{"compound": "LuGa2AlO6", "space_group": "#146", "system": "in the unit cell of ScGa2AlO6", "method": "GGA-PBE", "avg. NN distance rNN [Å]": 1.935, "mean bond length between the Lu site and its 6 nearest neighbours [Å]": 2.204}